Calculated properties

| Compound | Symmetry | System | Theory | Remark | Result |
|---|---|---|---|---|---|
| ordered Ga0.8Al0.2P | I-4m2 | at 1.5 GPa | r²SCAN | - | strong-absorption onset (α = 10 μm⁻¹) 3.206 eV; optical reflectivity at a wavelength of 589 nm 28.72 %; real part of the complex refractive index at 589 nm 3.309; extinction coefficient k at 589 nm 0.005; extinction coefficient k at 193 nm 3.110 |
| Rb3TaTe4 | I-43m | +1.2% biaxial strain in the (001) plane | HSE06 | - | calculated band-gap energy 2.09 eV |
| ordered In2.5Ga0.5S4 | I-4 | - | WC | doubtful: it includes the strain energy of another functional's geometry | formation energy from the elements -0.55 eV/atom |
| ordered Cs0.5Rb0.5CuF3 | I422 | at 2 GPa | r2SCAN+SOC | - | volume per atom 14.5 Å³ per atom |
| sulfur trioxide | P2_1/c | - | DD-RSH-CAM | - | calculated minimum vertical band gap 10.79 eV; median optical transition energy 16.82 eV |
| Fe2CoPd | P-6m2 | - | PBEsol | - | magnetization M 1.82 Bohr magnetons per atom |
| C24Cl16N2 | P2_1/c | - | SevenNet-l3i5+D3(BJ) (machine-learned potential) | - | Hill-averaged shear modulus GH 2.75 GPa; modulus of elasticity (Hill average) 7.50 GPa; Hill-averaged Poisson ratio 0.364 |
| LaRu3Ni2 | P6/mmm | - | PBEsol | - | formation energy from the elements -0.02 eV/atom |
| C2Cl4N3P | Cmcm | +1.5% biaxial strain in the (010) plane | PET-OMat-S+D3(BJ) (machine-learned potential) | - | volume per atom 20.0 Å³ per atom |
| SrMgCr2O8 | I-4m2 | - | HSE06+BSE | - | binding energy of the lowest Q = 0 exciton 2.349 eV; photon energy of the first optically allowed exciton resonance 2.157 eV |
| Cd5Hg2Se7 | R3m | - | r²SCAN | - | formation energy from the elements -0.60 eV/atom |
| carbon dioxide | R-3c | at 1 GPa | DD-r2SCANH | - | calculated band-gap energy 11.91 eV |